Simulation summary

DFT (LDA) run on B1 Cu1 Ti1 (P-3m1), under biaxial strain of +3% in the (0001) plane (remark: doubtful: the average over energy may be far from the value at the Fermi level itself, and can even change the other way) finished: DOS near E_F (about ±0.2 eV) = 0.441 states/eV per atom
DFT-r2SCAN run on Fe1 S3 U1 (Cmcm) finished: DOS near E_F (about ±0.2 eV) = 0.556 states/eV per atom, degree of spin polarisation around E_F = 70.00 %, maximum local spin moment = 2.072 μ_B
DFT-HSE06 run on Cd2 Mo1 Zn4 (I4/mmm) (remark: doubtful: the average over energy may be far from the value at the Fermi level itself, and can even change the other way) finished: DOS near E_F (about ±0.2 eV) = 0.372 states/eV per atom
DFT (LDA) run on Hg2SnS2Te (I4/mmm) finished: DOS near E_F (about ±0.2 eV) = 0.293 states/eV per atom
MS2 run on Mo1 N2 Zr1 (R-3m) finished: DOS near E_F (about ±0.2 eV) = 0.511 states/eV per atom, ⟨v_F⟩ = 4.780 10⁵ m/s
WC run on CrSi (chromium monosilicide) (P2_1/c) finished: DOS near E_F (about ±0.2 eV) = 0.693 states/eV per atom
DFT-HSE06 run on Ba4 Ga1 (I4/m) finished: DOS near E_F (about ±0.2 eV) = 0.730 states/eV per atom, modulus of rigidity (Hill average) = 6.86 GPa, Young's modulus (Voigt–Reuss–Hill average) = 17.15 GPa, elastic tensor component C11 = 15.62 GPa, elastic tensor component C12 = 10.32 GPa, elastic tensor component C13 = 5.40 GPa
BLYP run on YSe2 (yttrium diselenide) (P4_2/mnm) finished: DOS near E_F (about ±0.2 eV) = 1.264 states/eV per atom
BEEF-vdW run on As1 Cu3 S4 (P-43m), under biaxial strain of -1% in the (111) plane finished: DOS near E_F (about ±0.2 eV) = 0.396 states/eV per atom, strain energy = 1.527 meV per atom, ⟨σ_∥⟩ (tension positive) = -1.236 GPa
BEEF-vdW run on orthorhombic copper germanide, under biaxial strain of +1% in the (001) plane finished: DOS near E_F (about ±0.2 eV) = 0.266 states/eV per atom
AM05 run on Ba2 Nb1 O6 Ta1 (P4/mmm) finished: DOS near E_F (about ±0.2 eV) = 0.256 states/eV per atom
rSCAN run on B2 Ca1 S6 Y1 (R-3) (remark: doubtful: the average over energy may be far from the value at the Fermi level itself, and can even change the other way) finished: DOS near E_F (about ±0.2 eV) = 0.703 states/eV per atom
r2SCAN+SOC run on Al5 Co4 Mo1 (P4/mmm) (remark: doubtful: the cells may be in different spin or electronic states, so their differences needn't come from the stated change) finished: DOS near E_F (about ±0.2 eV) = 0.556 states/eV per atom
BEEF-vdW run on Bi1 Gd4 N4 Sb1 (P4/mmm), cell parameters taken from Gd4BiSbO4 finished: DOS near E_F (about ±0.2 eV) = 0.519 states/eV per atom, degree of spin polarisation around E_F = 57.84 %, maximum local spin moment = 6.662 μ_B
r2SCAN+rVV10 run on Ni2AuAl4 (R-3m), on the lattice of Ni2CuAl4 finished: DOS near E_F (about ±0.2 eV) = 0.430 states/eV per atom
DFT-r2SCAN run on Cd3 Pb2 Se1 Te4 (Immm) finished: DOS near E_F (about ±0.2 eV) = 0.177 states/eV per atom
DFT-HSE06 run on Pd4 Sb1 Sn1 (P4mm), cell parameters taken from Ag4SnSb finished: DOS near E_F (about ±0.2 eV) = 0.351 states/eV per atom
DFT-PBEsol run on La2 Ni3 Pt1 (R-3m), cell parameters taken from Ca2PtNi3 finished: DOS near E_F (about ±0.2 eV) = 0.571 states/eV per atom, modulus of rigidity (Hill average) = 57.97 GPa, Young's modulus (Voigt–Reuss–Hill average) = 156.8 GPa, elastic tensor component C11 = 261.4 GPa, elastic tensor component C12 = 139.3 GPa, elastic tensor component C13 = 133.8 GPa
DFT-HSE06 run on Lu1 P5 Y4 (I4/m), under biaxial strain of +2% in the (001) plane finished: DOS near E_F (about ±0.2 eV) = 0.040 states/eV per atom
r2SCAN+rVV10 run on 2H-niobium disulfide, ε_[11-20] = -2%, uniaxial finished: DOS near E_F (about ±0.2 eV) = 0.848 states/eV per atom
DFT-PBEsol run on Fe1 Mn1 (C2/m) finished: DOS near E_F (about ±0.2 eV) = 1.164 states/eV per atom, ⟨v_F⟩ = 3.218 10⁵ m/s
TM run on RhNiP (P4/nmm) finished: DOS near E_F (about ±0.2 eV) = 0.130 states/eV per atom
DFT-HSE06 run on NbSn2S5Se (P3m1), -2.25% uniaxial strain along [11-20], other dimensions held finished: DOS near E_F (about ±0.2 eV) = 0.185 states/eV per atom
DFT-r2SCAN run on Ni1 Pb1 Y1 (P6_3/mmc) finished: DOS near E_F (about ±0.2 eV) = 0.506 states/eV per atom
DFT-r2SCAN run on Ga4 Ni1 Pt2 Y1 (R-3m) finished: DOS near E_F (about ±0.2 eV) = 0.398 states/eV per atom
DFT (LDA) run on Al1 Ir6 Y2 (C2/m) finished: DOS near E_F (about ±0.2 eV) = 0.745 states/eV per atom
OFR2 run on Cr1 Ti1 Zr1 (Imma) finished: DOS near E_F (about ±0.2 eV) = 1.468 states/eV per atom
r2SCAN+D3(BJ) run on TiTe3 (titanium tritelluride) (P2_1/m) finished: DOS near E_F (about ±0.2 eV) = 0.316 states/eV per atom
rMS-RPBEl run on Cu1 Se1 Te1 V6 (P-6), cell parameters taken from Ti6CuTeSe finished: DOS near E_F (about ±0.2 eV) = 0.988 states/eV per atom
HSE03 run on Al1 Cu2 Ti1 (Fm-3m) finished: DOS near E_F (about ±0.2 eV) = 0.342 states/eV per atom, ⟨v_F⟩ = 6.323 10⁵ m/s
DFT-r2SCAN run on Al3 Bi3 In1 P1 (Pmm2) finished: DOS near E_F (about ±0.2 eV) = 0.022 states/eV per atom
HSE12s run on Cu1 La1 O3 (Pm-3m), 16 GPa finished: DOS near E_F (about ±0.2 eV) = 0.163 states/eV per atom